First-principles data

- Mn2ReFeB4 (space group Pm): PBEsol+SOC theoretical band gap 0.00 eV
- K2Li4BiSb (space group Pmm2), -0.75% uniaxial strain along [001]: hybrid DFT (HSE06) theoretical band gap 1.10 eV
- spinel Ni2GeO4, (001)-plane biaxial strain: +2%: PBEsol+SOC theoretical band gap 0.60 eV
- Y2Ge2O7 (space group C2/m), (001)-plane biaxial strain: +2%: hybrid DFT (HSE06) theoretical band gap 5.78 eV
- In3GaP3Sb (space group R3m), +1.5% uniaxial strain along [1-100]: DFT (LDA) theoretical band gap 0.00 eV
- Rb2InBiI6 (space group R3): DFT-PBEsol theoretical band gap 0.72 eV
- WMo2 (space group Cmme), in the NbMo2 lattice: OFR2 theoretical band gap 0.00 eV
- Hf2NbC2 (space group R-3m): DFT-PBEsol theoretical band gap 0.00 eV
- Mg4Si3GeN8 (space group P1): hybrid DFT (HSE06) theoretical band gap 5.16 eV
- B2NSb (space group I-42d): DFT (r2SCAN) theoretical band gap 1.47 eV
- Sn3GeTe4 (space group Pm-3m): DFT (r2SCAN) theoretical band gap 0.00 eV
- Ba2Al3Sn (space group Pmm2): PBEsol+D3(BJ) theoretical band gap 0.00 eV
- ZrFe5O3 (space group P31m): PBEsol+SOC theoretical band gap 0.00 eV
- ZrV2Mo3 (space group Cmmm): optB86b-vdW theoretical band gap 0.00 eV
- SrMg2Lu (space group P4/mmm): DFT-PBEsol theoretical band gap 0.00 eV
- CdZn2S3 (space group Imm2): DFT (r2SCAN) theoretical band gap 2.14 eV
- Ca3SnF2 (space group Cmcm), +1.6% biaxial strain in (001), no Poisson relaxation: hybrid DFT (HSE06) theoretical band gap 1.49 eV
- HfZr4Cu (space group P4/mmm): HISS+SOC theoretical band gap 0.00 eV
- MgCu2ZrTe4 (space group I-42m): DFT-PBEsol theoretical band gap 0.65 eV
- Mg5ZnTe3Se3 (space group R3): PBE0 theoretical band gap 3.27 eV
- h-MgO (space group P6_3/mmc), (11-20)-plane biaxial strain: -0.75%: hybrid DFT (HSE06) theoretical band gap 5.10 eV [experimental value: unstrained MgO (rocksalt, Fm-3m): band gap = 7.77 eV (300 K)]
- Cs2HgGeS4 (space group C2): DFT (r2SCAN) theoretical band gap 2.49 eV
- Ir3ZnGa2 (space group P4/mmm): hybrid DFT (HSE06) theoretical band gap 0.00 eV
- BaLaZnIn3 (space group P3m1): r²SCAN+SOC theoretical band gap 0.00 eV
- CdSe (space group Fm-3m), (001)-plane biaxial strain: +1%: optB88-vdW theoretical band gap 0.00 eV [experimental value: unstrained CdSe (phase not stated): band gap = 1.74 eV (direct, approximate)]
- VTe2 (space group P-3m1): mBEEF theoretical band gap 0.00 eV
- Al4AsSb3 (space group R3m): HSEsol+SOC theoretical band gap 0.81 eV
- TiWCoPt (space group Pmmm): HSEsol theoretical band gap 0.00 eV
- MgScGa6 (space group P4/mmm): hybrid DFT (HSE06) theoretical band gap 0.00 eV
- Mg3HgS4 (space group P-43m), -2.25% uniaxial strain parallel to [001]: GLLB-SC theoretical band gap 3.47 eV
- Sc3O (space group P6_3/mcm): MS-B86bl theoretical band gap 0.00 eV
- Rb2KNa3F6 (space group C2): hybrid DFT (HSE06) theoretical band gap 7.43 eV